First-principles data

1. trigonal Mo6N8TiV (#164): PBEsol (remark: doubtful: the cell and its end members may not have kept one structure) energy of mixing from TiMo3N4 and VMo3N4 in the P63/mmc structure -0.445 meV/atom